Calculated properties

Formula, Symmetry, System, Functional, Remark, Result, lab value
MgNiSi, Pnma, -, r²SCAN+rVV10, -, "near-Fermi-level density of states (DOS, window half-width ≈ 0.4 eV) 0.352 states/eV per atom", -
hafnium zirconium cobalt silicide (HfZrCoSi2), C2/m, "(010) surface plane, 7.7 Å thick film", BEEF-vdW, doubtful: it includes the strain energy of another functional's geometry, surface energy σ 2.58 J/m², -
LaNaC2O6, Pmc21, -, DD-r²SCANH, -, calculated widest DOS gap near the Fermi level E_F 8.731 eV; calculated HOMO-LUMO energy gap ΔE_HL 8.731 eV, -
Sc3Pt2Ag3 intermetallic, P-62m, "(10-10) surface plane, 6.3 Å thick film", DFT-PBEsol, doubtful, "near-Fermi-level density of states (DOS, window half-width ≈ 0.2 eV) 0.771 states/eV per atom", -
SrNa2Se2, P-3m1, -, DFT-HSE06, -, calculated VBM–CBM gap 3.39 eV, -
rubidium chromium selenide (RbCrSe2), R-3m, -, DFT-r2SCAN, -, lattice parameter a 3.862 Å; c-axis lattice parameter 23.09 Å, -
W2Ru5Co intermetallic, Amm2, "Mo dopant on a W site (site 1 of 2), 1 out of 8", DFT-r2SCAN, -, lattice parameter a 4.289 Å; b lattice parameter 5.420 Å; c-axis lattice parameter 9.377 Å; mean distance between the dopant and its 12 nearest neighbours 2.685 Å; per-atom volume change ΔV/V_0 -0.064 %, -
ordered Hf0.5Zr0.5Ni2, F-43m, -, optB86b-vdW, -, "near-Fermi-level density of states (DOS, window half-width ≈ 0.4 eV) 0.942 states/eV per atom", -
Mn5ZnGa2, I4/mmm, -, DFT-PBEsol, doubtful, frequency of the lowest Γ-point optical mode (negative values denote imaginary frequencies) 145.8 cm^-1, -
Sc2IrPd3Si4, C222, "In substituting for Pd (4-fold site), 1 in 9", DFT-r2SCAN, -, "near-Fermi-level density of states (DOS, window half-width ≈ 0.4 eV) 0.413 states/eV per atom", -
OI-HfO2, -, "(010) surface plane, 10.0 Å thick film", DFT-HSE06, -, electron affinity 2.75 eV, HfO2 (phase not stated): electron affinity 2.5 eV
InHgPSe, R3m, "(11-20) surface plane, 10.5 Å thick film", DFT-r2SCAN, -, calculated direct band gap 1.081 eV, -
Rh3Al4 intermetallic, R-3m, -, MACE-MPA-0 (machine-learned potential), without LO-TO splitting, highest Γ-point phonon frequency 325 cm^-1, -
orthorhombic GaLaO3, -, "Se dopant on an O site (site 2 of 2), 1 out of 24", GW (G₀W₀@PBE), "doubtful: the cells may differ in a second way, such as a distortion that only some of them made, so their differences needn't come from the stated change", calculated widest DOS gap near the Fermi level E_F 4.238 eV; calculated HOMO-LUMO energy gap ΔE_HL 4.238 eV, "undoped GaLaO3 (orthorhombic perovskite, Pnma): band gap 4.4 eV"
Bi5SbSe3Te6, -, "neutral Te vacancy (site 5 of 6) in a sheet, 30-atom supercell", mTASK, doubtful, ionization potential (IP) 4.58 eV, -
La2Zn4Ga3Sn intermetallic, P-4m2, "neutral Zn vacancy (site 3 of 3), 30-atom supercell, elemental reference states", r²SCAN+SOC, doubtful: it includes the strain energy of another functional's geometry, ΔE_f 0.52 eV, -
titanium cobalt phosphide (TiCo6P4), P-6m2, "C dopant on a P site (6-fold site), 1 out of 12", DFT-r2SCAN, -, lattice parameter a 6.388 Å; c-axis lattice parameter 3.368 Å; mean distance between the dopant and its 6 nearest neighbours 2.109 Å; per-atom volume change ΔV/V_0 -1.297 %, -
lanthanum platinum aluminum silicide (LaPtAlSi2), I4mm, "(100) surface plane, 13.0 Å thick film", BEEF-vdW, -, "near-Fermi-level density of states (DOS, window half-width ≈ 0.2 eV) 0.323 states/eV per atom", -
NbVB2, I41md, -, DFT-HSE06, -, volume 10.1 A^3/atom, -
calcium silver tin silicide (Ca3Ag6Sn4Si2), C2/m, -, PET-MAD-S 1.6 (machine-learned potential), -, Voigt–Reuss–Hill shear modulus 21.30 GPa; Hill Young's modulus E_H 57.40 GPa; maximum zone-centre vibrational frequency of the computational cell 339.1 cm^-1; mixing energy relative to CaAg2Si2 and CaAg2Sn2 in the I4/mmm structure 18.88 meV per atom; Poisson's ratio from the Hill-averaged bulk and shear moduli 0.347; longitudinal wave velocity of the polycrystalline aggregate 3.792 km/s, -
ordered PbSe0.6Te0.4, Immm, -, DFT-r2SCAN, -, lattice parameter a 4.465 Å; b lattice parameter 6.341 Å; c-axis lattice parameter 22.35 Å, -
lanthanum platinum germanide (LaPtGe3), P2/m, "(100) surface plane, 12.7 Å thick film", DFT-r2SCAN, -, workfunction 4.14 eV, -
barium tin telluride (BaSn5Te6), C2/m, "(010) surface plane, 20.4 Å thick film", DFT (LDA), -, ionization potential (IP) 5.02 eV, -
strontium silver gallium silicide (SrAg2GaSi), I4mm, "(100) surface plane, 6.7 Å thick film", vdW-DF2, -, workfunction 3.63 eV, -
Au5Ag2Al intermetallic, Pbam, "(100) surface plane, 11.2 Å thick film", DFT-r2SCAN, -, calculated VBM–CBM gap 0.00 eV, -
Cd2MnSbO6, C2/m, -, DFT-HSE06, not the ground state, calculated widest DOS gap near the Fermi level E_F 2.552 eV; calculated HOMO-LUMO energy gap ΔE_HL 2.552 eV; largest single-site spin moment (m_max) 3.521 μ_B, -
lithium platinum hydride (Li2PtH6), Fm-3m, "Cr dopant on a Pt site, 1 out of 8", r²SCAN+rVV10, "doubtful: the moment doesn't fit the electron count, so bands are partly filled on this k-mesh", net spin magnetization integrated over the cell 3.062 μ_B; largest single-site spin moment (m_max) 1.897 μ_B, -
manganese sulfide (MnS2), R-3m, "nanosheet, 3-layer slab", rev-vdW-DF2, -, mean distance to the closest neighbouring atom 2.318 Å; distance between the outermost atomic planes 14.03 Å; average spacing between adjacent layers 5.669 Å, -
epsilon-TiO, -, -, MS1, -, "near-Fermi-level density of states (DOS, window half-width ≈ 0.4 eV) 0.160 states/eV per atom", -
Ta3O7F, Cmmm, "(010) surface plane, 5.3 Å thick film", DFT-HSE06, -, surface energy σ 1.44 J/m², -
PdCu4 intermetallic, C2/m, "neutral B at an interstitial site, 30-atom supercell", DFT-r2SCAN, -, largest host-atom relaxation distance 0.131 Å, -
CuAl2-type Ta2Ni, I4/mcm, "Ru substituting for Ni, 1 in 8", DFT-r2SCAN, -, "near-Fermi-level density of states (DOS, window half-width ≈ 0.4 eV) 0.835 states/eV per atom", -